Simulation summary

Compound	Space group	System	Functional	Remark	Result
non-crystalline In–Ga–Zn oxide with [In]:[Ga]:[Zn] = 3:2:1	-	O atom (bonded to 2 In and 1 Ga at 1.83 to 2.11 Å), quenched, defect-free, sample ID 1	HSE06 on r2SCAN geometries	such values missed their lab check; a learned potential made the glass; the sign means little, as η is near 1	NQCC C_Q for ¹⁷O -4.52 MHz
bare C54-TiSi2(001)	-	Cl atom (bonded to Ti of the surface; one of 2 alike) of reacted SiH2Cl2 (split into SiH2 (on Si and Ti) and 2 × Cl (on Ti)), coverage 0.64 per nm²	RPBE ΔSCF on r2SCAN+rVV10 geometries	not checked against measurements; the thin slab distorts; the surface is metastable, as it has a lower form; other products may be lower	ΔEB(Cl 2p3/2) relative to Si-bonded Cl in SiH2Cl2 gas with the surface's pre-adsorption work function added -4.70 eV
diamond cubic elemental silicon	-	S_Si defect, q = +2, defect density 1×10²⁰ cm⁻³, without phonon-carrier scattering	r2SCAN + T-matrix and Boltzmann transport	this method missed its lab check on dopants that give free carriers	LTC at room temperature with the defect modelled solely by its mass difference ΔM 163 W/m·K; phonon thermal conductivity at room temperature with defect-induced force-constant changes but no mass difference 125 W/m·K
GaN:Sc (16.7 cat%), layered hexagonal structure with the layers fixed flat	-	film constrained in plane to the (0001) net of the wurtzite phase, equibiaxial strain +1%, alloy modeled by one Ga40Sc8N48 SQS	HSE06 on r2SCAN+rVV10 geometries	not checked against measurements	energy above the wurtzite film 402.9 meV per formula unit
gaseous SeMe(NHMe)	-	name: methyl(methylamido)selenium	ωB97X-D3(BJ)	-	zero point energy (ZPE) 2.520 eV
clean (0001) surface of ruthenium	-	reaction HfCp(NMe2)3 → C11H22HfN3* + H* (by C-H scission; HfCp(NMe2)3 = (cyclopentadienyl)tris(dimethylamido)hafnium) at a full inhibitor layer of CF3COOH (bound by CF3COOH → C2O2F3* + ½ H2; 6.3 per nm²), less one molecule per cell,, in-plane cell area 1.57 nm²	r2SCAN+rVV10	-	transition-state C–H distance (reacting atoms) 1.55 Å; transition-state H–Ru distance (reacting atoms) 3.15 Å; transition-state C–Ru distance (reacting atoms) 3.26 Å
one Ag atom on free-standing graphene with a Stone-Wales defect	-	-	rev-vdW-DF2 on r2SCAN+rVV10 geometries	not checked against measurements; the atom heals the defect	activation energy for penetration of the sheet from the site where it lands 5.59 eV
P42/nmc-phase Hf0.5Zr0.5O2 whose cation sites are 3.12% Sr and whose O sites are 1.56% vacant, the vacancies compensating the dopant	-	+1% biaxial strain relative to the polar phase's (111) plane, lowest-energy orientation for this phase, one Zr16Hf15SrO63 SQS cell	r2SCAN+rVV10	not checked against measurements; the tetragonal cell is distorted, and is tetragonal only on average	ε∞ (mean) 4.87
Ir	Fm-3m	B step (close-packed, with a triangular microfacet) on the (111) surface, unreconstructed, one layer high, from the vicinal (221) surface with terraces 7.8 Å wide	LDA on rescaled PBEsol geometries	such dipoles came out smaller than the few measured ones	step dipole moment per repeat unit (positive when it reduces the work function) 0.195 D
Re (rhenium)	P63/mmc	Hf on Re's site at the I2 stacking fault on (0001)	DFT (r2SCAN)	not checked against measurements	segregation energy at the site closest to the fault plane (negative = bound) -0.731 eV
tetragonal polymorph of ZrO2 (P42/nmc) with silicon replacing 12.5% of the host cations	-	σ = 0, single SQS configuration, Zr28Si4O64	hybrid DFT (HSE06)	the same calculation in r2SCAN+rVV10 missed its lab check; the tetragonal cell is distorted, and is tetragonal only on average	mean static relative permittivity at constant strain 27.4; smallest principal value of εr^S (static) 18.9; middle eigenvalue of the static dielectric tensor at fixed strain 30.8; ε_max^S (static, largest principal value) 32.6
N on O's site in amorphous Ga-Zn oxide (Ga:Zn = 1:5)	-	mean over sites	hybrid DFT (HSE06)	a learned potential made the glass; not checked against measurements, and a related check on crystals missed	transition level ε(+1/−1) measured from the VBM 1.43 eV
TaN (tantalum(III) nitride)	P-6m2	vacancy-mediated silver diffusion, N-site substitutional–vacancy pair, vacancy also on the N site	RPBE on r2SCAN geometries	not checked against measurements; an upper bound; activation energies built on it missed their lab check	activation energy for migration within the (001) plane 3.52 eV; upper bound on the migration barrier for three-dimensional diffusion 4.21 eV; highest saddle-point energy for solute jumps, relative to the most stable solute–vacancy pair 1.23 eV
zinc-blende indium monophosphide	F-43m	vanadium at the indium position, neutral charge state, spin magnetic moment 2 μB	HSE06 (partly with r2SCAN force constants) + T-matrix	not checked against measurements; leaves out scattering by the defect's spin or reorientation	frequency of resonant phonon scattering 3.0 THz
Mg + Rh system (two neutral atoms in free space)	-	lowest-energy state found, with respect to the isolated atoms	scalar-relativistic LDA	not checked against measurements	E_int at R = 1.1 Å 54.19 eV; E_int at R = 1.2 Å 33.44 eV; E_int at R = 1.3 Å 20.47 eV; E_int at R = 1.4 Å 12.44 eV; E_int at R = 1.5 Å 7.427 eV; E_int at R = 1.6 Å 3.956 eV
an isolated pair of neutral N and Hg atoms	-	lowest electronic state found, relative to the separate atoms	scalar-relativistic Hartree-Fock	not checked against measurements	E_int at R = 1.1 Å 41.95 eV; E_int at R = 1.2 Å 27.39 eV; E_int at R = 1.3 Å 18.21 eV; E_int at R = 1.4 Å 12.41 eV; E_int at R = 1.5 Å 8.656 eV; E_int at R = 1.6 Å 5.792 eV
gaseous FeH2(CO)4	-	name: tetracarbonyldihydridoiron	B2GP-PLYP-D3(BJ)//ωB97X-D3(BJ)	not checked against measurements; spin-contaminated	AEA with rearrangement upon electron attachment 0.71 eV
BH3* → BH2* + H* on Rh(111) precovered with 7.0 Cl/nm²	-	slab cell with a surface area of 1.01 nm²	harmonic transition-state theory on r2SCAN+rVV10//rev-vdW-DF2	the same calculation in rev-vdW-DF2 missed its lab check on clean surfaces' barriers; any barrier to entering the layer is left out; the slab's lower magnetic state isn't used	log10 γ (reaction probability per gas-phase collision with the surface, no blocking by the layer, 300 °C) 0.0
α-cristobalite SiO2(101) with 4.9 Q3 silanols per nm²	-	etch step (*CH2)(*O)2SiF + HF(g) → (*O)2SiF2 + *CH3 (HF breaking the Si-C back bond; CH2 in place of one of the site's O neighbours), 1.63 nm² slab cell	transition-state theory on ωB97M-V//r2SCAN+rVV10 with a CCSD(T) cluster correction	r2SCAN+rVV10 missed its lab check on barriers	log10 of the reaction rate per free site (s⁻¹) from the gas at 1 Torr and 25 °C -29.7; log10 of the reaction rate per free site (s⁻¹) from the gas at 1 Torr and 250 °C -15.9; log10 of the reaction rate per free site (s⁻¹) from the gas at 1 Torr and 600 °C -8.5; log10 of the rate coefficient in s⁻¹ for crossing the activation barrier from the adsorbed state, 25 °C -29.2; log10 of the rate coefficient in s⁻¹ for crossing the activation barrier from the adsorbed state, 250 °C -11.2; log10 of the rate coefficient in s⁻¹ for crossing the activation barrier from the adsorbed state, 600 °C -1.7
(Gd_Hf, V_O) defect pair at the 180° domain wall parallel to (010) in the polar orthorhombic Pca2₁ phase of Hf0.5Zr0.5O2	-	with the tetragonal pattern reversed and the polar layers in register, which is locally Pbca, cations ordered in planes that alternate along c, charge +1, defect at (0, 0, 0) and (0.25, -0.25, 0.25) of the non-polar parent's cell, 3-fold O site, one defect per 53 Å² of wall	HSE06 on r2SCAN+rVV10 geometries	not checked against measurements; uncorrected for its images' field, which can attract the wall	defect–domain-wall binding energy (positive = attractive) 0.040 eV; absolute difference in defect energy between the two domains 0.000 eV
InAs (indium monoarsenide)	F-43m	slip by 1/2[1-10] on (111), shuffle set, normal strain of +3% (positive = tensile), energies as enthalpies at that constant normal stress	DFT (r2SCAN)	not checked against measurements	γus (normal and lateral relaxation) 813 mJ/m²; fractional slip displacement at the energy maximum, with lateral as well as normal relaxation 0.5
fivefold site of GaF3(01-12)	-	ligand transfer F* + HCl → Cl* + HF, which hands Cl to a top Ga atom (originally bonded to 5 F), 2.01 nm² slab cell	RPBE//r2SCAN+rVV10	r2SCAN+rVV10 missed its lab check on barriers; a higher saddle may lie on the way; no saddle was found; the ligand ends on another atom	activation energy from the initial state 0.24 eV
interstitial H in amorphous In-Ga oxide (In:Ga = 1:5)	-	mean over samples	HISS + transition-state theory with r2SCAN prefactors	a learned potential made the glass; the activation energy is too high, to judge by measurements	activation energy of the defect's diffusivity at charge +1, 100 to 400 °C 1.46 eV
amorphous In-Ga-Zn oxide (In:Ga:Zn = 4:1:1)	-	O atom (of a hydroxyl; neighbours Ga at 1.90 Å (which has 4 O), Zn at 2.10 Å (5 O); H at 0.977 Å; 0.98 Å from the defect) at interstitial H (charge -1; as a hydroxyl; nearest metals Ga at 2.3 Å, In at 2.4 Å, In at 2.6 Å, Zn at 2.7 Å and In at 2.7 Å)	LAK ΔSCF on r2SCAN geometries	a learned potential made the glass; metals trap two of the electrons, and in HSE06 such forms are almost never as stable as charge +1; without the cell's charged background, about 0.2 eV higher per unit of positive charge	O 1s core-level shift (CLS) from the mean O binding energy in the pristine film 1.51 eV